Computed values

MgZnGe2O6 (Cm) by HSE06 hybrid DFT (remark: doubtful: it includes the strain energy of another functional's geometry) => energy of mixing from MgGeO3 and ZnGeO3 in the C2/m structure 0.243 meV/atom